Computed values

HSE06 predicts that a (10-1)-oriented surface of Li2Cu2TeO6 [C2/m] (outermost layer O, subsurface 2 O, from the bulk band edges) has an electron affinity χ of 3.28 eV.

r2SCAN predicts that a (0001)-oriented surface of TiAs [P63/mmc] (outermost layer half a layer of As, subsurface Ti) has a scalar surface stress ½ Tr f (positive if tensile) of 0.3 N/m.

HSE06 predicts that a (10-11)-oriented surface of rhombohedral LaFeO3 (outermost layer half a layer of LaO, subsurface O, from the bulk band edges) has an IP of 5.45 eV.

r2SCAN predicts that a (010)-oriented surface of Ta3WIr4 [Pmmm] (outermost layer Ta2Ir2, subsurface TaWIr2) has a WF of 4.64 eV.